According to DFT (r2SCAN), a neutral C interstitial in TiNbRu4Al2 [R-3m] (32-atom cell, from the pure elements) (remark: doubtful: it includes the strain energy of another functional's geometry) has a formation energy of 1.1 eV.
According to PBE+D3(BJ), V_Se^× in HfSnS2Se2 [P2/m] (under +0.5% of biaxial strain in the (100) plane, 24-atom cell, from the pure elements) has a formation energy of 1.2 eV.
According to DFT-LDA, V_Se^× (site 3 of 4) in HfZrSn2S4Se4 [P3m1] (36-atom cell, from the pure elements) (remark: doubtful: it includes the strain energy of another functional's geometry) has a formation energy of 1.3 eV.
According to PBEsol+D3(BJ), V_In^× in InAl2Sb3 [Cm] (30-atom cell, from the pure elements) (remark: doubtful: it includes the strain energy of another functional's geometry) has a formation energy of 2.8 eV.